[HSE06] an adatom of Sn on free-standing monolayer 2H-MoTe2 (remark: such sites, shapes and spins missed their lab check): Sn height above the top atomic layer in charge state +1 = 2.36 Å, Bader charge on Sn (q = +1) = 0.55 e, total magnetic moment (spin only) in charge state 0 = 2 Bohr magnetons, Sn–Te bond length to the nearest neighbor (q = 0) = 2.84 Å, Sn height above the top atomic layer in charge state 0 = 2.77 Å, Bader charge on Sn (q = 0) = 0.15 e
[harmonic transition-state theory on r2SCAN+rVV10//rev-vdW-DF2] the reaction cyclo[CH(SiH)CHCHCHCH]* → (Cp)* + SiH* on Ni/Si-terminated NiSi(111) (remark: the same calculation in rev-vdW-DF2 missed its lab check on barriers): log10 of the forward rate coefficient in s⁻¹ at 200 °C = 8.0, log10 of the forward rate coefficient in s⁻¹ at 300 °C = 9.1, log10 of the forward rate coefficient in s⁻¹ at 400 °C = 9.9, log10 of the reverse rate constant in s⁻¹ at 300 °C, per site at unit coverages = -1.5
[r2SCAN on HSE06 geometries] Ga1 N1, F interstitial defect, q = 0, S = 1/2, approximate Cs symmetry (remark: this charge is never the stable one): total fluorine spin population = 0.08 electrons, total gallium spin population = -0.01 electrons, total nitrogen spin population = 0.94 electrons
[PBE0-D3(BJ)/SMD//B3LYP-D4] wet-chemical oxidation of the Si-Ge bond in native-oxide-capped SiGe (Si(OSiH3)3-GeH3 cluster) by aqueous PAA (peracetic acid), multistep oxidation in 1 M etchant with 3 extra explicit solvent waters (remark: this method missed its lab check; the change with temperature is unreliable; ωB97M-V's barriers for Ge and SiGe are far above those from measured etch rates): log10 of the reaction rate per bond in 1/s from the Eyring equation at 80 °C with 1 M etchant = -0.4
[r2SCAN + a Boltzmann size-effect model] CrB-type ZrAl [Cmcm], (111) top surface, current along [10-1], single crystal with fully diffuse surfaces (remark: not checked against measurements; its bulk resistivity comes from a calculation that missed its lab check): ρ_film (5 nm, 295 K) = 55.7 uOhm cm, ρ_film (10 nm, 295 K) = 43.7 uOhm cm, ρ_film (20 nm, 295 K) = 37.8 uOhm cm
[r2SCAN] O at the (11-21)[1-100] symmetric tilt grain boundary in hcp Ti, one solute atom per 0.74 nm² (remark: only its sign was checked against measurements; the host has moments that may be an artifact): Rice-Wang change in work of separation per solute atom, solute at its most stable site on either fracture surface (negative if embrittling) = -0.08 eV, areal change in separation energy caused by the solute, for the most favorable site on either fracture surface = -0.02 J/m²
[r2SCAN-D4/SMD//B3LYP-D4 with no outer waters and a literature proton hydration energy] aqueous half-reaction [Fe(CH3N5)(OH)(H2O)4]²⁺ + e⁻ ⇌ [Fe(CH2N5)(H2O)5]⁺, ligand, in any protonation state: 5-aminotetrazolate (remark: the same calculation in ωB97M-V/SMD missed its lab check; the method's mean absolute error on like measurements is 0.26 V): standard reduction potential vs. SHE = 0.32 V
[r2SCAN] interstitial O near the interface of amorphous SiO2 on amorphous InGaZnO4, 1.1 Å into the amorphous InGaZnO4 from interface 2, bonded to 3 In at charge +2, bonded to 1 Ga + 2 Zn at charge -2 (remark: one site in one model; the glass itself may hold the carrier; the defect moves or rebonds away from this site; not converged with the cell's size; the same calculation in HSE06 missed its lab check): thermodynamic charge-state transition energy (0/-2) measured from the valence band top of amorphous InGaZnO4 = 0.98 eV